{"compound": "Ta2O5 (amorphous, 4.7 surface OH per nm²)", "system": "Al atom (in AlCl; bonded to Cl, and to 3 O of the surface) of the adsorbed product of the step O-H* + O-AlMeCl* → (O)2AlCl* + CH4 (earlier: AlMe2Cl monomer binds at O-H and loses Me as CH4), coverage 0.79 per nm²", "method": "PBEsol ΔSCF on r2SCAN+rVV10 geometries", "remark": "its lab check passed, but had no case like this; one small patch, and a learned potential made the glass; the surface is metastable, as it has a lower form; its calibration, in a metal, may not carry over; the product may have lower forms", "BE(Al 2p3/2) relative to E_vac of the surface prior to adsorption (single-line experimental calibration) [eV]": 79.02}
{"compound": "bare Si0.5Ge0.5(100), with buckled dimers (p(2×2))", "system": "Al atom (bonded to 3 Cl, and to Ge of the surface) of intact adsorbed AlCl3, coverage 0.82 per nm²", "method": "HSE06 ΔSCF on r2SCAN+rVV10 geometries", "remark": "its lab check passed, but had no case like this; one random arrangement of the alloy; its calibration, in a metal, may not carry over", "BE(Al 2p3/2) relative to E_vac of the surface prior to adsorption (single-line experimental calibration) [eV]": 79.36}